Simulation summary

At the ωB97X-D3(BJ) level, gaseous CrCp(OH) (name: (cyclopentadienyl)(hydroxo)chromium) shows a shortest Cr-C distance (center to ligand) of 2.286 Å, a longest Cr-C distance (center to ligand) of 2.328 Å, a Cr-O distance of 1.835 Å and a Cp-Cr-O angle of 173 degrees.